{"compound": "amorphous Si78Al22 oxynitride with 68% N", "method": "r2SCAN with HSE06's shift", "remark": "a learned potential made the glass", "calculated Tauc-plot optical bandgap [eV]": 4.96, "optical constant n at 633 nm": 1.887}
{"compound": "amorphous 44SiO2–18.7La2O3–14.7Al2O3–22.7SrO (mol%)", "method": "r²SCAN", "remark": "a learned potential made the glass", "DC dielectric constant": 11.2}
{"compound": "amorphous Al62Y25Sr13 oxide", "method": "r2SCAN with HSE06's shift", "remark": "a learned potential made the glass", "calculated Tauc-plot optical bandgap [eV]": 5.53, "optical constant n at 633 nm": 1.754}
{"compound": "amorphous 66.3SnO2–12.4Al2O3–21.3WO3 (mol%)", "method": "r2SCAN+rVV10", "remark": "a learned potential made the glass", "mass density ρm [g/cm3]": 6.030, "modulus of elasticity in tension [GPa]": 107, "mean coordination of the cations": 5.47, "bond length (mean) [Å]": 1.976, "formation energy per atom [eV/atom]": -2.10}
{"compound": "amorphous Ge40Te43S17", "method": "r2SCAN with HSE06's shift", "remark": "a learned potential made the glass; this method failed a lab check: Tauc gap, between like materials", "calculated Tauc-plot optical bandgap [eV]": 0.560}
{"compound": "amorphous Sb17As13Te70", "method": "r2SCAN with HSE06's shift", "remark": "a learned potential made the glass", "optical constant n at 1550 nm": 4.948}
{"compound": "amorphous Al42Si38Hf20 oxide", "method": "r2SCAN with HSE06's shift", "remark": "a learned potential made the glass", "calculated Tauc-plot optical bandgap [eV]": 6.22, "optical constant n at 633 nm": 1.675}
{"compound": "amorphous 72HfO2–21ZrO2–7SiO2 (mol%)", "method": "r2SCAN+rVV10", "remark": "a learned potential made the glass", "mass density ρm [g/cm3]": 8.084, "modulus of elasticity in tension [GPa]": 140, "mean coordination of the cations": 6.25, "bond length (mean) [Å]": 2.088, "formation energy per atom [eV/atom]": -3.65}
{"compound": "amorphous 57.1In2O3–31.9SiO2–10.9Ga2O3 (mol%)", "method": "r2SCAN with HSE06's shift", "remark": "a learned potential made the glass", "optical constant n at 633 nm": 1.975}
{"compound": "amorphous Si0.83Sr0.17O0.452N0.918", "method": "r2SCAN+rVV10", "remark": "a learned potential made the glass", "mass density ρm [g/cm3]": 3.148, "modulus of elasticity in tension [GPa]": 139, "mean coordination of the cations": 4.42, "bond length (mean) [Å]": 1.966, "formation energy per atom [eV/atom]": -1.73}
{"compound": "amorphous Ge38Si20Te23.1Se18.9", "method": "a learned potential", "ρ_mass [g/cm3]": 4.469, "total atom concentration [atoms/nm³]": 34.67, "mean number of nearest neighbours per atom": 3.187}
{"compound": "amorphous 72.2SiO2–11.1B2O3–16.7MgO (mol%)", "method": "r2SCAN with HSE06's shift", "remark": "a learned potential made the glass", "calculated Tauc-plot optical bandgap [eV]": 7.09, "optical constant n at 633 nm": 1.488}
{"compound": "amorphous Si0.57Al0.43O0.68N0.737", "method": "r2SCAN with HSE06's shift", "remark": "a learned potential made the glass", "calculated Tauc-plot optical bandgap [eV]": 5.14, "optical constant n at 633 nm": 1.845}
{"compound": "amorphous 34.2Ta2O5–30.9BaO–20.1SiO2–14.8ZrO2 (mol%)", "method": "r2SCAN with HSE06's shift", "remark": "a learned potential made the glass", "calculated Tauc-plot optical bandgap [eV]": 5.07, "optical constant n at 633 nm": 1.919}
{"compound": "amorphous 56.2In2O3–34.4SnO2–9.4ZnO (mol%)", "method": "r2SCAN with HSE06's shift", "remark": "a learned potential made the glass", "optical constant n at 633 nm": 2.122}
{"compound": "amorphous Sb31Te69", "method": "r2SCAN+rVV10", "remark": "a learned potential made the glass", "mass density ρm [g/cm3]": 5.862, "modulus of elasticity in tension [GPa]": 20.6, "mean number of nearest neighbours": 2.63, "bond length (mean) [Å]": 2.901, "formation energy per atom [eV/atom]": 0.0253}
{"compound": "amorphous 20.7Al2O3–33.3BaO–33.3SiO2–12.7B2O3 (mol%)", "method": "r2SCAN with HSE06's shift", "remark": "a learned potential made the glass", "calculated Tauc-plot optical bandgap [eV]": 6.11, "optical constant n at 633 nm": 1.605}
{"compound": "amorphous 60.2Al2O3–30.5SiO2–9.3Na2O (mol%)", "method": "r2SCAN+rVV10", "remark": "a learned potential made the glass", "mass density ρm [g/cm3]": 2.816, "modulus of elasticity in tension [GPa]": 115, "mean coordination of the cations": 4.49, "bond length (mean) [Å]": 1.870, "formation energy per atom [eV/atom]": -3.09}
{"compound": "amorphous As20Se48S32", "method": "a learned potential", "ρ_mass [g/cm3]": 3.524, "total atom concentration [atoms/nm³]": 33.61, "mean number of nearest neighbours per atom": 2.204}
{"compound": "amorphous 60.1ZnO–21In2O3–18.9Ga2O3 (mol%)", "method": "r2SCAN+rVV10", "remark": "a learned potential made the glass", "mass density ρm [g/cm3]": 6.001, "modulus of elasticity in tension [GPa]": 110, "mean coordination of the cations": 4.77, "bond length (mean) [Å]": 2.027, "formation energy per atom [eV/atom]": -1.76}
{"compound": "amorphous C52H27Si21 (ρ = 2.401 g/cm³)", "method": "r2SCAN+rVV10", "remark": "a learned potential made the glass", "modulus of elasticity in tension [GPa]": 182, "mean number of nearest neighbours": 3.71, "bond length (mean) [Å]": 1.761, "formation energy per atom [eV/atom]": 0.254, "pressure (−Tr(σ)/3) [GPa]": 7.1}
{"compound": "amorphous As22Ga20Se36S22", "method": "r2SCAN with HSE06's shift", "remark": "a learned potential made the glass", "optical constant n at 1550 nm": 2.648}
{"compound": "amorphous La54Hf24Al22 oxynitride with 48% N", "method": "r2SCAN+rVV10", "remark": "a learned potential made the glass", "mass density ρm [g/cm3]": 6.641, "modulus of elasticity in tension [GPa]": 94.1, "mean coordination of the cations": 5.57, "bond length (mean) [Å]": 2.330, "formation energy per atom [eV/atom]": -2.56}
{"compound": "amorphous 69.9SiO2–22.7B2O3–7.4GeO2 (mol%)", "method": "r²SCAN", "remark": "a learned potential made the glass", "DC dielectric constant": 3.70}